Simulation summary

ordered Sr0.5Ca0.5NiH3 in P4/mmm, tetragonal was studied in r2SCAN, where its width of the transparency window above the lowest plasmon equals 0.09 eV, its bandwidth of hyperbolic dispersion equals 0.00 eV, its C*ab equals 18, its lightness in CIE L*a*b* colour space equals 44, its CIELAB a* equals -1 and its color coordinate b* equals -18.
Within r2SCAN, ordered Zr0.75Ti0.25O2 in P1, triclinic is found to have a magnetic moment of 0.0 μB/atom.